Calculated properties

[PBEsol on HSE06 geometries] alpha-gallium nitride, substitutional Mn on the Ga site adjacent to substitutional Sc on the Ga site, charge +1, spin 3/2, about Cs symmetry, nucleus: Ga with 4 N at 1.93 to 2.01 Å, 3.15 Å from the atom with the most spin, mean of 2 alike (remark: the isotropic part lacks core polarization): ⁶⁹Ga isotropic hyperfine coupling = 23.2 MHz, ⁶⁹Ga anisotropic hyperfine parameter b (A∥ = a + 2b) = 1.63 MHz
[r2SCAN on HSE06 geometries] beta-gallium oxide, substitutional Be on the Ga site, charge 0, spin 1/2, on the Ga site with 4 O at a mean 1.84 Å, about Cs symmetry, nucleus: Ga with 4 O at 1.83 to 1.87 Å, 3.36 Å from the atom with the most spin, mean of 2 alike (remark: the isotropic part lacks core polarization; in a test radical the isotropic part was over 25% off the all-electron value): ⁶⁹Ga isotropic hyperfine coupling = -6.34 MHz, ⁶⁹Ga anisotropic hyperfine parameter b (A∥ = a + 2b) = 0.39 MHz